DFT results

compound & system & method & remark & average reaction energy per molecule [eV] & adsorption reaction energy of the weakest-bound molecule in the layer (negative = exothermic) [eV] \\
\hline
amorphous Al2O3 with 7.2 OH per nm² & full inhibitor layer of pivalic acid (bound by tBuCOOH + OH* → C5H9O2* + H2O), 1.11 nm² cell, 3.6 molecules per nm² & rev-vdW-DF2//r2SCAN+rVV10 & r2SCAN+rVV10 missed its lab check on layers' densities and losses; one patch of a glass that a learned potential made; the slab has a lower form & -0.47 & -0.04 \\